## amorphous-phase SiO$_{2}$, one Cl2 molecule, most stable site in a single supercell, center 3.09 Å from the nearest unperturbed host atom, shortest guest–host distance d(Cl–O) = 3.11 Å
rev-vdW-DF2 on r2SCAN+rVV10 geometries results
remark: not checked against measurements; a learned potential made the glass
solution energy (from the free gas, negative if bound): -0.56 eV

## TiAl (titanium monoaluminide) [P4/mmm], interstitial B atom, most favorable B site, 2 Al + 4 Ti coordination, μ_B = μ(α-rhombohedral B)
PBEsol on rescaled r2SCAN geometries results
remark: not checked against measurements; run without spin, though r2SCAN would give the crystal moments
solution energy (without zero-point energy): 0.05 eV

## amorphous silicon oxyfluoride (SiOF) whose F atomic fraction is 7% (represented by Si$_{36}$F$_{8}$O$_{68}$), one HF molecule, most stable site in a single supercell, center 2.65 Å from the nearest unperturbed host atom, shortest guest–host distance d(H–O) = 1.71 Å
rev-vdW-DF2 on r2SCAN+rVV10 geometries results
remark: not checked against measurements; the glass is a bond-switching model
solution energy (from the free gas, negative if bound): -0.42 eV

## a-SiOC with 9% C and no H, with a single Ga interstitial, charge state 0, averaged over the lowest-energy site in each cell
PBEsol on r2SCAN geometries results
remark: not checked against measurements; the glass is a bond-switching model
solution energy (against bulk Ga): 1.73 eV
solution energy (against a free Ga atom): -1.34 eV

## amorphous AlN with one added Ru atom, charge state 0, averaged over the lowest-energy site in each cell
DD-PBE0 on r2SCAN geometries results
remark: not checked against measurements; a learned potential made the glass
solution energy (against a free Ru atom): -2.97 eV

## hydrogen-free silicon oxycarbide glass with 9 atomic percent carbon (simulated as Si$_{42}$C$_{10}$O$_{64}$), one Ne atom, most stable site in a single supercell, center 3.09 Å from the nearest unperturbed host atom, shortest guest–host distance d(Ne–O) = 3.10 Å
rev-vdW-DF2 on r2SCAN+rVV10 geometries results
remark: not checked against measurements; the glass is a bond-switching model
solution energy (from the free gas, negative if bound): -0.11 eV

## amorphous Ta$_{39}$Al$_{14}$N$_{47}$ with one added Ir atom, seeded in the largest open-volume sites and relaxed, site-averaged
PBEsol on r2SCAN geometries results
remark: not checked against measurements; a learned potential made the glass; the glass settled further at some sites
solution energy (against bulk Ir): 0.64 eV

## amorphous Ta$_{4}$N$_{5}$ with one added Ge atom, seeded in the largest open-volume sites and relaxed, site-averaged
r²SCAN results
remark: not checked against measurements; a learned potential made the glass; the glass settled further at some sites
solution energy (against bulk Ge): 1.11 eV